Calculated properties

At the DFT-HSE06 level, V_Ga near the interface of SiO₂ on the polar faces of GaN (5.9 Å into the GaN from interface 1, the Ga face, (0001), of GaN against SiO2, at a site bonded to 4 N) (remark: one site in one model; not converged with the cell's size; an unsure charge correction; this method missed its lab check) shows a defect level (-2/-3) above E_V of a-SiO₂ of 3.11 eV and an E_CBM(a-SiO₂) − ε(-2/-3) of 4.36 eV.